We ran PBEsol ΔSCF on r2SCAN+rVV10 geometries on an F atom (bonded to Zr) of intact adsorbed ZrF4 on hydroxylated α-Al₂O₃(0001) termination with 15.3 μ-OH/nm² (coverage 0.73 per nm²) (remark: its lab check passed, but had no case like this) and found that its F 1s core ionization energy (relative to the vacuum level of the surface with no adsorbate, calibrated using one experimental peak) is 687.73 eV.